First-principles data

## trigonal ordered CuIn₀.₅Al₀.₅O₂ (P-31m, trigonal)
HSE results
computed band gap: 2.3 eV

## monoclinic SnGe₂O₆ (C2, monoclinic), (001) in-plane biaxial strain of +1.2%
HSE06@PBE results
computed band gap: 4.5 eV